First-principles data

Within DD-PBE0 on HSE06 geometries, Rh on the Zr site in monoclinic ZrO2 (#14) (charge 0, spin 1/2, about C1 symmetry, nucleus: Zr with 7 O at 2.07 to 2.27 Å, 3.61 Å from the atom with the most spin) (remark: hardly checked against measurements for such a metal; the isotropic part lacks core polarization) is found to have an axial ⁹¹Zr hyperfine coupling b (A∥ = a + 2b) of -1.07 MHz.